DFT results

Formula, Space group, Case, Method, Remark, Result
H interstitial in an amorphous Ga-Zn mixed oxide (Ga:Zn = 5:1 by moles of metal), -, "sample #1, 174 atoms", HSE06 (relaxed in HSE06) + transition-state theory with r²SCAN prefactors, "a learned potential made the glass; the activation energy is too high, to judge by measurements", log10 of the defect diffusion coefficient in cm²/s for charge state +1 at 100 °C -19.9; log10 of the defect diffusion coefficient in cm²/s for charge state +1 at 200 °C -16.1; log10 of the defect diffusion coefficient in cm²/s for charge state +1 at 300 °C -13.5; log10 of the defect diffusion coefficient in cm²/s for charge state +1 at 400 °C -11.7
tetragonal (P42/nmc) HfO2 with C on 6.25% of the cation sites, -, "stress-free, one quasi-random Hf30C2O64 cell", r²SCAN, "the same calculation in r2SCAN+rVV10 missed its lab check; the tetragonal cell is distorted, and is tetragonal only on average", relative energy (polar Pca2_1 phase = 0) 23.8 meV per formula unit
tin-doped silicon (Fd-3m) with a substitutional dopant concentration of 2.3×10²⁰ cm⁻³ (0.463 at.%), -, "neutral dopants arranged periodically, fixed undoped r2SCAN cell, without spin-orbit interaction", r²SCAN, not checked against measurements, number of mobile carriers per dopant in the bands of the host 0.00
the reaction CH3F* → CH3* + F* on Ni/Si-terminated NiSi(111), -, -, r²SCAN+rVV10//rev-vdW-DF2, the same calculation in rev-vdW-DF2 missed its lab check; a structure isn't fully relaxed, reaction barrier measured from the adsorbed reactant 0.33 eV; saddle-point energy with respect to the gaseous reactant 0.05 eV
amorphous In2O3, -, "In atom (bonded to 5 O; 3.94 Å from the defect) at an O vacancy (charge +2; the missing O was bonded to 3 In; nearest metals In at 2.5 Å, In at 2.9 Å, In at 3.2 Å, In at 3.6 Å and In at 3.8 Å)", HSE06 on r²SCAN geometries, "such values missed their lab check, which had only other elements; a learned potential made the glass; includes a lasting rearrangement of the glass", ¹¹⁵In quadrupole coupling C_Q (eQV_zz/h) 303 MHz
amorphous In-Ga-Zn oxide (In:Ga:Zn = 5:1:6), -, "O atom (of a hydroxyl; neighbours Zn at 2.10 Å (which has 4 O), In at 2.25 Å (6 O), In at 2.32 Å (6 O); H at 0.973 Å; 0.97 Å from the defect) at interstitial H (charge +1; as a hydroxyl; nearest metals Zn at 2.3 Å, Zn at 2.5 Å, In at 2.5 Å, In at 2.7 Å and In at 2.9 Å)", LAK with a full core hole on r²SCAN geometries, such values missed their lab check; a learned potential made the glass, E_onset(with defect) − E_onset(without defect) for the same atom's O K-edge absorption 1.89 eV; change in oxygen K-edge X-ray absorption centroid energy from that of the same atom without the defect 0.93 eV
tungsten disilicide, "I4/mmm, tetragonal", "vacancy-mediated migration of silver, W sublattice, paired with V_W, rich limits at the elemental references or the onset of spontaneous vacancy formation, other compounds not considered", optB86b-vdW on r²SCAN geometries, the same calculation in r2SCAN missed its lab check; may not be converged with the cell's size; an upper bound; diffusion in real samples may be far faster, Q with thermal equilibrium vacancies (W-rich limit) 9.20 eV; Q with thermal equilibrium vacancies (Si-rich limit) 8.28 eV
the gas-phase dissociation Ti(NHMe)4⁻ → Ti(NHMe)3⁻ + NHMe, -, -, ωB97M-V//ωB97X-D3(BJ), not checked against measurements; a ground state's spin is unsure, dissociation energy (T = 0 K) 3.83 eV